CsAu (cesium auride) in P6_3/mmc, hexagonal | r²SCAN+rVV10 | theoretical density: 7.07 g/cc | formation energy with respect to competing phases: 6 meV atom⁻¹ | crystal binding energy relative to isolated atoms: 2.61 eV/atom | DOS at E_F: 0.31 per eV per atom; vs experiment: CsAu (CsCl type, Pm-3m): density = 7.065 g/cm³
KAuS in Cmcm, orthorhombic | r²SCAN+rVV10 | theoretical density: 5.02 g/cc | crystal binding energy relative to isolated atoms: 3.37 eV/atom